Simulation summary

At the PBEsol level, SnCSi2O8 (space group P3) (on the lattice of GeCSi2O8) shows a computed smallest direct gap of 2.612 eV.
According to PBE+D3(BJ), In3GaSe4 (space group P3m1) (remark: without LO-TO splitting) has a highest zone-center phonon of 257 cm-1.
At the GFN1-xTB (tight binding) level, titanium vanadium carbide (TiVC2) (space group P4/mmm, tetragonal) shows an energy relative to the R-3m order of -25.27 meV/atom.
At the PBEsol level, matlockite-type SrFCl (space group P4/nmm) (+1.2% biaxial strain in the (001) plane) (remark: without LO-TO splitting) shows a highest zone-center phonon of 306 cm-1.